Calculated properties

Formula, Symmetry, System, Method, "Near-Fermi-level density of states (DOS, window half-width ≈ 0.4 eV) [states/eV per atom]"
cubic LaScZn4, "F-43m, #216", "Zr dopant on a Sc site, on 1 of 4 sublattice sites", HSE06 hybrid DFT, 0.541
trigonal La3Pt9AlB2, "P-3m1, #164", "Lu dopant on a La site (6-fold site), on 1 of 6 sublattice sites", r²SCAN+SOC, 0.294